YFeCo3Ni [P-6m2]; r2SCAN; ΔE$_{f}$: -0.09 eV/atom
Mg3ZrO5 [Cmcm]; r2SCAN; ΔE$_{f}$: -3.16 eV/atom
nickel scandium oxide NiSc$_{2}$O$_{4}$ [P$\bar{1}$, No. 2]; r2SCAN+U; ΔE$_{f}$: -3.09 eV/atom
ErMn7O12 [Im-3]; r2SCAN+U; ΔE$_{f}$: -2.25 eV/atom
LiMgGaAlPbBi [P3]; r2SCAN; ΔE$_{f}$: -0.19 eV/atom
hafnium molybdenum oxide HfMoO$_{4}$ [I4$_{1}$/a, No. 88]; r2SCAN+U; ΔE$_{f}$: -2.93 eV/atom
intermetallic Ni$_{2}$Cu$_{3}$Bi$_{3}$ [Cmcm, No. 63]; r2SCAN+rVV10; ΔE$_{f}$: 0.20 eV/atom
scandium osmium aluminum silicide Sc$_{6}$Os$_{7}$Al$_{8}$Si$_{8}$ [Fm$\bar{3}$m, No. 225]; r2SCAN; ΔE$_{f}$: -0.72 eV/atom